Calculated properties

| crystal | case | method | remark | result |
|---|---|---|---|---|
| protonolysis reaction SiBr₄(g) + (CH₃)₂NNH₂(g) → SiBr₃NHN(CH₃)₂(g) + HBr(g) | - | transition-state theory with Eckart tunneling on PBE0-D3(BJ)//ωB97X-D3(BJ) | the same calculation in ωB97M-V missed its lab check on rates; part of the path wasn't followed, so the barrier may be higher | log10 rate constant (cm3 molecule-1 s-1, 100 °C, high-P limit) -21.9; log10 rate constant (cm3 molecule-1 s-1, 200 °C, high-P limit) -20.5; log10 rate constant (cm3 molecule-1 s-1, 300 °C, high-P limit) -19.6; log10 rate constant (cm3 molecule-1 s-1, 400 °C, high-P limit) -19.0 |
| gas-phase ligand exchange TiHCpCl2 + SiH4 → TiH2CpCl + SiH3Cl | - | transition-state theory with Eckart tunneling on CCSD(T)//ωB97X-D3(BJ) | not checked against measurements; its basis overbinds saddles with such heavy atoms, so the barrier is probably too low | log10 rate constant (cm3 molecule-1 s-1, 100 °C, high-P limit) -26.7; log10 rate constant (cm3 molecule-1 s-1, 200 °C, high-P limit) -24.0; log10 rate constant (cm3 molecule-1 s-1, 300 °C, high-P limit) -22.2; log10 rate constant (cm3 molecule-1 s-1, 400 °C, high-P limit) -20.9 |
| the gas-phase ligand exchange Mo((CH3)3CN)2Cl2 + SiH3N(CH3)2 → Mo((CH3)3CN)2(N(CH3)2)Cl + SiH3Cl | - | transition-state theory with Eckart tunneling on ωB97M-V//ωB97X-D3(BJ) | not checked against measurements | log10 rate constant (cm3 molecule-1 s-1, 100 °C, high-P limit) -18.3; log10 rate constant (cm3 molecule-1 s-1, 200 °C, high-P limit) -17.9; log10 rate constant (cm3 molecule-1 s-1, 300 °C, high-P limit) -17.6; log10 rate constant (cm3 molecule-1 s-1, 400 °C, high-P limit) -17.3 |
| gas-phase reaction of RhCl₃ with N₂H₄ giving the oxidative-addition product Rh(NH₂)₂Cl₃ | - | transition-state theory with Eckart tunneling on PBE0-D3(BJ)//ωB97X-D3(BJ) | the same calculation in ωB97M-V missed its lab check on rates; a ground state's spin is unsure; spin-contaminated; may be far slower at low pressure; the pair may be trapped as a complex | log10 rate constant (cm3 molecule-1 s-1, 100 °C, high-P limit) -13.8; log10 rate constant (cm3 molecule-1 s-1, 200 °C, high-P limit) -13.9; log10 rate constant (cm3 molecule-1 s-1, 300 °C, high-P limit) -13.9; log10 rate constant (cm3 molecule-1 s-1, 400 °C, high-P limit) -13.8 |
| protonolysis reaction In(CH₃)₃(g) + H₂O₂(g) → In(CH₃)₂(OOH)(g) + CH₄(g) | - | transition-state theory with Eckart tunneling on PW6B95-D3(BJ)//ωB97X-D3(BJ) | the same calculation in ωB97M-V missed its lab check on rates | log10 rate constant (cm3 molecule-1 s-1, 100 °C, high-P limit) -18.4; log10 rate constant (cm3 molecule-1 s-1, 200 °C, high-P limit) -17.5; log10 rate constant (cm3 molecule-1 s-1, 300 °C, high-P limit) -16.9; log10 rate constant (cm3 molecule-1 s-1, 400 °C, high-P limit) -16.4 |
| the gas-phase abstraction Rh(C2H4)2(acac) + Br → Rh(CH3C(O)CHC(CH2)O)(C2H4)2 + HBr | acac: acetylacetonate | transition-state theory with Eckart tunneling on PW6B95-D3(BJ)//ωB97X-D3(BJ) | not checked against measurements; the pair may be trapped as a complex | log10 rate constant (cm3 molecule-1 s-1, 100 °C, high-P limit) -15.1; log10 rate constant (cm3 molecule-1 s-1, 200 °C, high-P limit) -14.3; log10 rate constant (cm3 molecule-1 s-1, 300 °C, high-P limit) -13.8; log10 rate constant (cm3 molecule-1 s-1, 400 °C, high-P limit) -13.4 |
| formation of Si(CH₂)(CH₃)₃ and H₂ from Si(CH₃)₄ and a free H atom via gas-phase abstraction | - | transition-state theory with Eckart tunneling on ωB97M-V//ωB97X-D3(BJ) | - | log10 rate constant (cm3 molecule-1 s-1, 100 °C, high-P limit) -14.8; log10 rate constant (cm3 molecule-1 s-1, 200 °C, high-P limit) -13.8; log10 rate constant (cm3 molecule-1 s-1, 300 °C, high-P limit) -13.1; log10 rate constant (cm3 molecule-1 s-1, 400 °C, high-P limit) -12.6 |
| protonolysis reaction BBr₂OCH₃(g) + CH₃OH(g) → BBr(OCH₃)₂(g) + HBr(g) | - | transition-state theory with Eckart tunneling on PW6B95-D3(BJ)//ωB97X-D3(BJ) | the same calculation in ωB97M-V missed its lab check on rates | log10 rate constant (cm3 molecule-1 s-1, 100 °C, high-P limit) -16.3; log10 rate constant (cm3 molecule-1 s-1, 200 °C, high-P limit) -16.0; log10 rate constant (cm3 molecule-1 s-1, 300 °C, high-P limit) -15.8; log10 rate constant (cm3 molecule-1 s-1, 400 °C, high-P limit) -15.7 |
| the gas-phase ligand exchange Al(CH3)2Cl + SiH(CH3)3 → AlH(CH3)Cl + Si(CH3)4 | - | transition-state theory with Eckart tunneling on ωB97M-V//ωB97X-D3(BJ) | not checked against measurements | log10 rate constant (cm3 molecule-1 s-1, 100 °C, high-P limit) -29.3; log10 rate constant (cm3 molecule-1 s-1, 200 °C, high-P limit) -26.3; log10 rate constant (cm3 molecule-1 s-1, 300 °C, high-P limit) -24.4; log10 rate constant (cm3 molecule-1 s-1, 400 °C, high-P limit) -23.0 |
| the gas-phase protolysis Pt(CH3)2(cod) + HBr → Pt(CH3)(cod)Br + CH4 | cod: 1,5-cyclooctadiene | transition-state theory with Eckart tunneling on PW6B95-D3(BJ)//ωB97X-D3(BJ) | the same calculation in ωB97M-V missed its lab check on rates | log10 rate constant (cm3 molecule-1 s-1, 100 °C, high-P limit) -17.6; log10 rate constant (cm3 molecule-1 s-1, 200 °C, high-P limit) -16.8; log10 rate constant (cm3 molecule-1 s-1, 300 °C, high-P limit) -16.3; log10 rate constant (cm3 molecule-1 s-1, 400 °C, high-P limit) -15.9 |
| the gas-phase oxygen transfer RuCl4 + N2O → RuOCl4 + N2 | - | transition-state theory with Eckart tunneling on r2SCAN-D4//ωB97X-D3(BJ) | the same calculation in ωB97M-V missed its lab check on rates; a ground state's spin is unsure; spin-contaminated; a far lower saddle may exist | log10 rate constant (cm3 molecule-1 s-1, 100 °C, high-P limit) -27.6; log10 rate constant (cm3 molecule-1 s-1, 200 °C, high-P limit) -24.5; log10 rate constant (cm3 molecule-1 s-1, 300 °C, high-P limit) -22.3; log10 rate constant (cm3 molecule-1 s-1, 400 °C, high-P limit) -20.8 |
| gas-phase protolysis NbH3Cp2 + HCOOH → NbH3(HCOO)Cp + CpH | - | transition-state theory with Eckart tunneling on PW6B95-D3(BJ)//ωB97X-D3(BJ) | the same calculation in ωB97M-V missed its lab check on rates; part of the path wasn't followed, so the barrier may be higher | log10 rate constant (cm3 molecule-1 s-1, 100 °C, high-P limit) -36.6; log10 rate constant (cm3 molecule-1 s-1, 200 °C, high-P limit) -31.8; log10 rate constant (cm3 molecule-1 s-1, 300 °C, high-P limit) -28.7; log10 rate constant (cm3 molecule-1 s-1, 400 °C, high-P limit) -26.4 |
| the gas-phase protolysis SiCl(CH3)2(OCH3) + CH3OH → SiCl(CH3)(OCH3)2 + CH4 | - | transition-state theory with Eckart tunneling on PBE0-D3(BJ)//ωB97X-D3(BJ) | the same calculation in ωB97M-V missed its lab check on rates | log10 rate constant (cm3 molecule-1 s-1, 100 °C, high-P limit) -36.3; log10 rate constant (cm3 molecule-1 s-1, 200 °C, high-P limit) -31.9; log10 rate constant (cm3 molecule-1 s-1, 300 °C, high-P limit) -29.0; log10 rate constant (cm3 molecule-1 s-1, 400 °C, high-P limit) -27.0 |
| the gas-phase ligand exchange Ti(CH3)2Cp2 + Zn(C2H5)2 → Ti(C2H5)(CH3)Cp2 + Zn(C2H5)(CH3) | - | transition-state theory with Eckart tunneling on r2SCAN-D4//ωB97X-D3(BJ) | not checked against measurements | log10 rate constant (cm3 molecule-1 s-1, 100 °C, high-P limit) -29.0; log10 rate constant (cm3 molecule-1 s-1, 200 °C, high-P limit) -26.5; log10 rate constant (cm3 molecule-1 s-1, 300 °C, high-P limit) -24.9; log10 rate constant (cm3 molecule-1 s-1, 400 °C, high-P limit) -23.7 |
| gas-phase ligand exchange Rh(MeCp)(chd) + Al(CH3)3 → Rh(CH3)(chd) + Al(MeCp)(CH3)2 | chd: 1,3-cyclohexadiene | transition-state theory with Eckart tunneling on ωB97M-V//ωB97X-D3(BJ) | not checked against measurements; in ωB97M-V at 300 °C it's limited by the products' separation, so only an upper bound | log10 rate constant (cm3 molecule-1 s-1, 100 °C, high-P limit) -34.3; log10 rate constant (cm3 molecule-1 s-1, 200 °C, high-P limit) -28.8; log10 rate constant (cm3 molecule-1 s-1, 300 °C, high-P limit) -25.1; log10 rate constant (cm3 molecule-1 s-1, 400 °C, high-P limit) -22.6 |
| gas-phase protolysis PtH(CH3)(cod) + H2 → PtH2(cod) + CH4 | cod: 1,5-cyclooctadiene | transition-state theory with Eckart tunneling on r2SCAN-D4//ωB97X-D3(BJ) | the same calculation in ωB97M-V missed its lab check on rates | log10 rate constant (cm3 molecule-1 s-1, 100 °C, high-P limit) -25.7; log10 rate constant (cm3 molecule-1 s-1, 200 °C, high-P limit) -22.9; log10 rate constant (cm3 molecule-1 s-1, 300 °C, high-P limit) -21.1; log10 rate constant (cm3 molecule-1 s-1, 400 °C, high-P limit) -19.8 |
| the gas-phase protolysis Mo(CH2CHCH2)4 + N2H4 → Mo(CH2CHCH2)3(NH2NH) + CH3CHCH2 | - | transition-state theory with Eckart tunneling on PBE0-D3(BJ)//ωB97X-D3(BJ) | the same calculation in ωB97M-V missed its lab check on rates | log10 rate constant (cm3 molecule-1 s-1, 100 °C, high-P limit) -25.6; log10 rate constant (cm3 molecule-1 s-1, 200 °C, high-P limit) -23.3; log10 rate constant (cm3 molecule-1 s-1, 300 °C, high-P limit) -21.7; log10 rate constant (cm3 molecule-1 s-1, 400 °C, high-P limit) -20.5 |
| bimolecular gas-phase exchange RhHCl₂ + SiH₄ → RhH₂Cl + SiH₃Cl | - | transition-state theory with Eckart tunneling on ωB97M-V//ωB97X-D3(BJ) | not checked against measurements; the pair may lose H2 instead; needs a change of spin, so may be far slower; a path in another spin may be far faster | log10 of the high-pressure rate constant k_∞ (cm³ molecule⁻¹ s⁻¹) on the triplet potential energy surface at T = 100 °C -23.5; log10 of the high-pressure rate constant k_∞ (cm³ molecule⁻¹ s⁻¹) on the triplet potential energy surface at T = 200 °C -21.4; log10 of the high-pressure rate constant k_∞ (cm³ molecule⁻¹ s⁻¹) on the triplet potential energy surface at T = 300 °C -19.9; log10 of the high-pressure rate constant k_∞ (cm³ molecule⁻¹ s⁻¹) on the triplet potential energy surface at T = 400 °C -18.9 |
| homogeneous gas-phase step Rh(Me-amd)(CO)₂ + CH₃ ⟶ Rh(CH₃NC(CH₃)NCH₂)(CO)₂ + CH₄, with Me-amd = N,N'-dimethylacetamidinate | Me-amd: N,N'-dimethylacetamidinate | transition-state theory with Eckart tunneling on ωB97M-V//ωB97X-D3(BJ) | not checked against measurements | log10 rate constant (cm3 molecule-1 s-1, 100 °C, high-P limit) -17.3; log10 rate constant (cm3 molecule-1 s-1, 200 °C, high-P limit) -16.6; log10 rate constant (cm3 molecule-1 s-1, 300 °C, high-P limit) -16.0; log10 rate constant (cm3 molecule-1 s-1, 400 °C, high-P limit) -15.5 |
| the gas-phase ligand exchange TaH(CH3O)4 + SiH4 → TaH2(CH3O)3 + SiH3OCH3 | - | transition-state theory with Eckart tunneling on PW6B95-D3(BJ)//ωB97X-D3(BJ) | not checked against measurements | log10 rate constant (cm3 molecule-1 s-1, 100 °C, high-P limit) -18.6; log10 rate constant (cm3 molecule-1 s-1, 200 °C, high-P limit) -17.6; log10 rate constant (cm3 molecule-1 s-1, 300 °C, high-P limit) -17.0; log10 rate constant (cm3 molecule-1 s-1, 400 °C, high-P limit) -16.5 |
| gas-phase reaction of Al(CH₃CH(CH₃)O)(CH₃)₂ with CH₃CH₂OH to form Al(CH₃CH₂O)(CH₃)₂ and CH₃CH(CH₃)OH | - | transition-state theory with Eckart tunneling on PW6B95-D3(BJ)//ωB97X-D3(BJ) | the same calculation in ωB97M-V missed its lab check on rates; overstated, as the saddle lies below the reactants | log10 rate constant (cm3 molecule-1 s-1, 100 °C, high-P limit) -9.7; log10 rate constant (cm3 molecule-1 s-1, 200 °C, high-P limit) -9.9; log10 rate constant (cm3 molecule-1 s-1, 300 °C, high-P limit) -10.6; log10 rate constant (cm3 molecule-1 s-1, 400 °C, high-P limit) -11.3 |
| bimolecular gas-phase exchange WOCl₄ + In(CH₃)₃ → WO(CH₃)Cl₃ + In(CH₃)₂Cl | - | transition-state theory with Eckart tunneling on ωB97M-V//ωB97X-D3(BJ) | not checked against measurements; overstated, as the saddle lies below the reactants | log10 rate constant (cm3 molecule-1 s-1, 100 °C, high-P limit) -13.8; log10 rate constant (cm3 molecule-1 s-1, 200 °C, high-P limit) -14.3; log10 rate constant (cm3 molecule-1 s-1, 300 °C, high-P limit) -14.5; log10 rate constant (cm3 molecule-1 s-1, 400 °C, high-P limit) -14.7 |
| O-atom transfer NiCl₂(g) + N₂O(g) → NiOCl₂(g) + N₂(g) | - | transition-state theory with Eckart tunneling on ωB97M-V//ωB97X-D3(BJ) | this method missed its lab check on rates; needs a change of spin, so may be far slower; a path in another spin may be far faster; a far lower saddle may exist | log10 of the rate constant in cm³ molecule⁻¹ s⁻¹ (100 °C, quintet path, high-pressure limit) -47.9; log10 of the rate constant in cm³ molecule⁻¹ s⁻¹ (200 °C, quintet path, high-pressure limit) -40.0; log10 of the rate constant in cm³ molecule⁻¹ s⁻¹ (300 °C, quintet path, high-pressure limit) -34.9; log10 of the rate constant in cm³ molecule⁻¹ s⁻¹ (400 °C, quintet path, high-pressure limit) -31.2 |
| protonolysis reaction Sn(CH₃)₃Cl(g) + HCl(g) → Sn(CH₃)₂Cl₂(g) + CH₄(g) | - | transition-state theory with Eckart tunneling on PBE0-D3(BJ)//ωB97X-D3(BJ) | the same calculation in ωB97M-V missed its lab check on rates | log10 rate constant (cm3 molecule-1 s-1, 100 °C, high-P limit) -22.9; log10 rate constant (cm3 molecule-1 s-1, 200 °C, high-P limit) -20.9; log10 rate constant (cm3 molecule-1 s-1, 300 °C, high-P limit) -19.6; log10 rate constant (cm3 molecule-1 s-1, 400 °C, high-P limit) -18.6 |